Computed values

Task: estimate the DD-PBE0 on HSE06 geometries result for the C_N-Mg_B associate in h-BN (P63/mmc, hexagonal) (at the measured lattice, charge +1, spin 1/2, about Cs symmetry, nucleus: B with 2 N at 1.42 to 1.45 Å and 1 C at 1.49 Å, 2.93 Å from the atom with the most spin, mean of 2 alike).
Answer: isotropic ¹¹B hyperfine coupling constant 10.9 MHz, ¹¹B anisotropic hyperfine constant b (A∥ = a + 2b) -1.81 MHz, nuclear quadrupole coupling constant of ¹¹B 3.83 MHz and net spin within the atom's Voronoi cell -0.004 electrons